| formula | functional | Ru–C distance in the transition state, breaking bond [Å] | C-H bond length in the transition state (forming bond) [Å] | transition-state imaginary-mode wavenumber with immobile slab atoms, sign dropped [cm^-1] | q_Bader(ads) at the TS [e] | ΔZPE‡ (forward) [eV] |
|---|---|---|---|---|---|---|
| step in which adsorbed Ru(C2H5)Cl(CO)3 and adsorbed H react to give adsorbed RuCl(CO)3 and adsorbed C2H6 on Ru(0001) | rev-vdW-DF2 | 2.37 | 1.59 | 794 | -0.93 | 0.01 |